Computed values

crystal, symmetry, functional, formation energy [eV/atom]
BiAl5Si2Te4, "C2/m, no. 12", r²SCAN+D4, -0.24
MgBe2Cl6, "Fdd2, no. 43", r²SCAN, -1.79
SrBiO2Cl, Cmcm, r²SCAN+rVV10, -2.30
SnTe3, "P4/mmm, no. 123", r²SCAN+rVV10, -0.09